First-principles data

With HSE06, we obtain for interstitial O near the SiO2/4H-SiC interfaces on both polar faces (0.4 Å into the amorphous SiO2 from interface 2, the C face, (000-1), of 4H-SiC against SiO2, bonded to 1 C + 1 Si at charge +1, bonded to 3 Si at charge -2) (remark: one site in one model; one charge is only metastable; this method missed its lab check; includes rebonding) a ΔQ (0/-2) of 9.4 amu^½ Å.